Computed values

Compound & Symmetry & Functional & Result \\
\hline
monoclinic Ag$_{2}$HfTe$_{3}$ & C2/m & r²SCAN+rVV10 & total magnetic moment per atom 0.00 μ_B/atom \\
hexagonal Al$_{9}$Co$_{2}$Na & P6/mmm & DFT (r2SCAN) & degree of current spin polarization (negative when minority-spin dominated) 0.00 %; ω$_{p}$,min over all directions 3.06 eV; ω$_{p}$ (maximum over directions) 4.58 eV; ρ$_{0λ}$ 25.6 10⁻¹⁶ Ω m²; ρλ figure of merit along the optimum axis 16.4 10⁻¹⁶ Ω m²; (ρλ)_max (worst axis) 35.8 10⁻¹⁶ Ω m² \\
orthorhombic FO$_{2}$Rb$_{5}$ & Cmcm & DFT (r2SCAN) & mass density 3.11 g cm⁻³; ΔE vs. competing phases 56 meV/atom; cohesion energy 2.74 eV/atom \\
B2 TiRu & Pm-3m & DFT (r2SCAN) & mass density 8.58 g cm⁻³; ΔE vs. competing phases -266 meV/atom; cohesion energy 6.33 eV/atom; DOS at E$_{F}$ 0.23 per eV per atom \\
orthorhombic AsCdSbSn & I2$_{1}$2$_{1}$2$_{1}$ & r²SCAN+rVV10 & surface energy weighted by Wulff facet area fractions 0.60 J m⁻²; ECS flatness 1.004; elongation of the Wulff shape 1.03; particle sphericity from the Wulff construction 0.96; energy of formation of a 5 nm nanocrystal 0.049 eV/atom \\
tetragonal GePd$_{3}$ (301) & I4/mcm & RPBE & vacuum work function 4.39 eV \\
Ba7CaCu16O16 & I-42m & r²SCANh & mass density 5.90 g cm⁻³; ΔE vs. competing phases 13 meV/atom \\
BaSrSiS4 & P21/m & DFT (r2SCAN) & K$_{0}$ 36 GPa \\
orthorhombic MoO$_{3}$Y & Pnma & hybrid DFT (HSE06) & computed energy band gap 2.67 eV \\
hexagonal K$_{2}$Mo$_{9}$Se$_{9}$ & P6$_{3}$/m & DFT (r2SCAN) & cell volume per atom 24.6 Å³/atom \\
monoclinic FLiO$_{3}$S & C2/m & hybrid DFT (HSE06) & computed minimum direct energy gap 8.20 eV \\
Tl2Mg3Cl8 & C2/m & r²SCAN+rVV10 & K$_{0}$ 27 GPa \\